According to DD-r2SCAN, a substitutional phosphorus impurity at the silicon site in β-Si₃N₄ (μ_tot(q = -1) = 0 μB, μ_tot(q = -2) = 1 μB) (remark: it has rearranged away from the named sites; one charge is never the lowest (negative U)) has a ΔQ in the one-dimensional configuration coordinate diagram (-1/-2) of 2.93 amu^½ Å and a maximum displacement of any atom between the q = -1 and q = -2 geometries of 0.44 Å.

According to LAK on r2SCAN geometries, an In atom (bonded to 5 O; 3.02 Å from the defect) at interstitial H (charge -1; as H on metal; nearest metals Ga at 1.7 Å, In at 2.1 Å, In at 2.4 Å, Zn at 2.8 Å and In at 3.0 Å) in a-InGaZnO (In:Ga:Zn = 1:2:1) (remark: such values missed their lab check, which had only other elements; a learned potential made the glass; usually not the lowest form at this charge; includes a lasting rearrangement of the glass) has a nuclear quadrupole interaction constant C_Q(¹¹⁵In) of 275 MHz.

At the LAK on r2SCAN geometries level, a Ga atom (neighbours O at 1.83, 1.83, 1.85 and 1.88 Å; nearest metal Zn at 3.06 Å; 3.59 Å from the defect) at interstitial H (charge 0; as H on metal; nearest metals Zn at 1.7 Å, Zn at 1.8 Å, Ga at 3.1 Å, Zn at 3.4 Å and Ga at 3.6 Å) in low-density a-InGaZnO₄ model with ρ = 5.53 g·cm⁻³ (remark: a learned potential made the glass; the structure isn't a minimum in HSE06; this form is never the stable one in HSE06) shows a site-projected s spin magnetisation (PAW sphere) of -0.003 electrons, a p component of the local spin magnetization in the PAW sphere of -0.005 electrons and a d spin density integrated over the atom's PAW sphere of 0.002 electrons.

According to DLPNO-CCSD(T)/CBS//B3LYP-D4 plus ωB97M-V/SMD solvation, the aqueous reaction H2O + Zn(OH)(OZn(OH)(H2O)2)(H2O)2 → Zn(OH)2(H2O)2 + Zn(OH)2(H2O)2 (1 M undissociated species in pure water, implicit solvent only) (remark: checked against only a few measurements) has a reaction Gibbs energy Δ_rG at 25 °C of 42.8 kJ mol⁻¹.

At the rev-vdW-DF2//r2SCAN+rVV10 level, the reaction Mo(NtBu)2(NMe2)2 → Mo(NtBu)(NMe2)2* + NtBu* (Mo(NtBu)2(NMe2)2 = bis(tert-butylimido)bis(dimethylamido)molybdenum) at a full inhibitor layer of ethanol (bound by EtOH → C2H5O* + ½ H2; 5.9 per nm²), less one molecule per cell, on bare Mo(110) (1.54 nm² cell) (remark: not checked against measurements; a higher saddle may lie on the way; a lower path may exist; from a constrained structure, not a true saddle; the reference layer relaxed to a lower form) shows a transition-state level, with the zero of energy at the separated reactants of 3.80 eV, a reaction barrier from the adsorbed state of 4.45 eV and a shift of the transition-state energy by the inhibitor, inhibited less uninhibited surface, each at its best site of 8.00 eV.

At the DFT-r2SCAN level, an O atom (neighbours Ga at 1.86 Å (which has 4 O), Ga at 1.88 Å (4 O), Ga at 1.89 Å (3 O); 3.09 Å from the defect) at an O vacancy holding one H (charge 0; as H on metal; the missing O was bonded to 3 In and 1 Ga; nearest metals Zn at 1.7 Å, Ga at 1.8 Å, In at 2.5 Å, Zn at 2.9 Å and Zn at 3.5 Å) in a-InGaZnO (In:Ga:Zn = 3:1:2) (remark: a learned potential made the glass; this form is never the stable one in HSE06) shows a site-projected s spin magnetisation (PAW sphere) of 0.007 electrons and a p component of the local spin magnetization in the PAW sphere of 0.043 electrons.

According to r2SCAN+rVV10, the reaction Ga(CH3)2* + F* → Ga vacancy + GaF(CH3)2(g) at a top Ga atom (originally bonded to 5 F) on amorphous GaF3 (1.39 nm² cell) (remark: not checked against measurements; a state may be metastable; one site of one small amorphous model) has an E_des of the etch product of 2.37 eV.

At the LAK on r2SCAN geometries level, a Ga atom (bonded to 5 O; to 4 O without the defect; 3.88 Å from the defect) at an O vacancy (charge +2; the missing O was bonded to 3 Ga; nearest metals Ga at 2.1 Å, Ga at 2.4 Å, Ga at 3.0 Å, Ga at 3.2 Å and Ga at 3.5 Å) in amorphous Ga2O3 (remark: such values missed their lab check; a learned potential made the glass; the structure isn't a minimum in HSE06; includes a lasting rearrangement of the glass) shows a ⁷¹Ga quadrupole coupling C_Q (eQV_zz/h) of 17.0 MHz.

At the transition-state theory on r2SCAN+rVV10 level, the reaction [C2H5S]* + Ru(EtCp)2 → EtCp* + [C2H5S]Ru(EtCp) (Ru(EtCp)2 = bis(ethylcyclopentadienyl)ruthenium) at a full inhibitor layer of diethyl disulfide (bound by Et2S2 → 2 C2H5S*; 2.5 per nm²) on clean Ru(0001) surface (in-plane cell area 1.57 nm², pressure of the gas 10 Pa) (remark: not checked against measurements; from a constrained structure, not a true saddle; with estimated vibrations) shows a log10 of the prefactor of the reaction from the adsorbed state in s⁻¹ at 250 °C of 12.8 and a decadic logarithm of the rate coefficient in s⁻¹ for reaction out of the adsorbed state at 250 °C of -23.8.

At the DFT-r2SCAN level, a substitutional lithium impurity at the hafnium site in m-HfO₂ (remark: this charge state isn't settled) shows a minimum Li–O interatomic distance in charge state +1 of 1.91 Å, a distance of the Li atom from the lattice site, charge +1 of 0.80 Å, a minimum Li–O interatomic distance in charge state -2 of 1.96 Å and a distance of the Li atom from the lattice site, charge -2 of 0.29 Å.

At the ωB97M-V/C-PCM//B3LYP-D4 with no outer waters level, the aqueous equilibrium [Cu(NH3)2]⁺ + NH3 ⇌ [Cu(NH3)3]⁺ (remark: the same calculation in ωB97M-V/SMD missed its lab check) shows a log₁₀ K_bind (25 °C) of 0.7.

At the HSE06 on r2SCAN+rVV10 geometries level, tetragonal HfO₂ (P42/nmc) whose cation sites are 3.12% Al and 3.12% Gd and whose O sites are 1.56% vacant for charge compensation (cell and ions relaxed to zero stress, single Hf₃₀AlGdO₆₃ SQS cell) (remark: not checked against measurements; the tetragonal cell is distorted, and is tetragonal only on average; 4f levels left out) shows a theoretical E_gap (counting any defect levels) of 6.10 eV.